Within PET-OMAD-S (machine-learned potential), C6Si5Zr [P3m1] (remark: without LO-TO splitting) is found to have a highest zone-center phonon frequency of 882 cm⁻¹.